DFT results

formula & space group & case & theory & lattice parameter along the a axis [angstrom] & lattice parameter b [angstrom] & cell parameter along the c axis [angstrom] & average distance from the impurity site to its closest neighbour [angstrom] & per-atom volume change ΔV/V$_{0}$ [%] \\
\hline
potassium dimolybdate & P$\bar{1}$ & fluorine on the oxygen site (site 3 of 7), substitution level 1/28 & HSE06 & 6.996 & 7.325 & 7.654 & 2.012 & 0.328 \\